Calculated properties

We ran DFT (r2SCAN) on NbZnAl (space group Imma) and found that its Drude plasma frequency is 2.25 eV, its square root of the mean-square Fermi velocity is 5.13 ×10⁵ m/s, its interconnect figure of merit ρλ is 52.0 ×10⁻¹⁶ Ω m², its lowest Drude plasma frequency is 2.10 eV, its maximum plasma frequency is 2.35 eV and its product of resistivity and electron mean free path along the most favourable axis is 48.1 ×10⁻¹⁶ Ω m².
We ran DFT (r2SCAN) on tetragonal LaYScZn intermetallic (space group No. 99) and found that its Drude plasma frequency is 3.68 eV, its square root of the mean-square Fermi velocity is 4.53 ×10⁵ m/s, its interconnect figure of merit ρλ is 17.2 ×10⁻¹⁶ Ω m², its lowest Drude plasma frequency is 0.73 eV, its maximum plasma frequency is 4.48 eV and its product of resistivity and electron mean free path along the most favourable axis is 11.7 ×10⁻¹⁶ Ω m².
When rhombohedral BaSr₂Ag₉ intermetallic (space group No. 166) is calculated with DFT (r2SCAN), the Drude plasma frequency is 3.69 eV, the square root of the mean-square Fermi velocity is 4.99 ×10⁵ m/s, the interconnect figure of merit ρλ is 21.7 ×10⁻¹⁶ Ω m², the lowest Drude plasma frequency is 3.37 eV, the maximum plasma frequency is 4.27 eV and the product of resistivity and electron mean free path along the most favourable axis is 17.9 ×10⁻¹⁶ Ω m².
When monoclinic Pd₃Cu₂Zn₄ intermetallic (space group No. 12) is calculated with DFT (r2SCAN), the Drude plasma frequency is 7.19 eV, the square root of the mean-square Fermi velocity is 9.92 ×10⁵ m/s, the interconnect figure of merit ρλ is 9.74 ×10⁻¹⁶ Ω m², the lowest Drude plasma frequency is 6.35 eV, the maximum plasma frequency is 7.97 eV and the product of resistivity and electron mean free path along the most favourable axis is 8.14 ×10⁻¹⁶ Ω m².
When monoclinic Ni₃Ru₂Pt₄ intermetallic (space group No. 12) is calculated with DFT (r2SCAN), the Drude plasma frequency is 3.58 eV, the square root of the mean-square Fermi velocity is 2.47 ×10⁵ m/s, the interconnect figure of merit ρλ is 11.1 ×10⁻¹⁶ Ω m², the lowest Drude plasma frequency is 2.92 eV, the maximum plasma frequency is 4.01 eV and the product of resistivity and electron mean free path along the most favourable axis is 9.39 ×10⁻¹⁶ Ω m².
When La3Au8Ge3 (space group C2/m) is calculated with DFT (r2SCAN), the Drude plasma frequency is 3.34 eV, the square root of the mean-square Fermi velocity is 4.92 ×10⁵ m/s, the interconnect figure of merit ρλ is 23.1 ×10⁻¹⁶ Ω m², the lowest Drude plasma frequency is 2.86 eV, the maximum plasma frequency is 3.75 eV and the product of resistivity and electron mean free path along the most favourable axis is 18.1 ×10⁻¹⁶ Ω m².
We ran DFT (r2SCAN) on Fe2Ge (space group P-62m) and found that its Drude plasma frequency is 3.31 eV, its square root of the mean-square Fermi velocity is 3.57 ×10⁵ m/s, its interconnect figure of merit ρλ is 23.4 ×10⁻¹⁶ Ω m², its lowest Drude plasma frequency is 3.08 eV, its maximum plasma frequency is 3.73 eV and its product of resistivity and electron mean free path along the most favourable axis is 17.5 ×10⁻¹⁶ Ω m².
We ran DFT (r2SCAN) on monoclinic Sc₄V₂In₃N₃ (scandium vanadium indium nitride) (space group No. 15) and found that its Drude plasma frequency is 2.72 eV, its square root of the mean-square Fermi velocity is 3.62 ×10⁵ m/s, its interconnect figure of merit ρλ is 30.9 ×10⁻¹⁶ Ω m², its lowest Drude plasma frequency is 0.40 eV, its maximum plasma frequency is 3.35 eV and its product of resistivity and electron mean free path along the most favourable axis is 20.8 ×10⁻¹⁶ Ω m².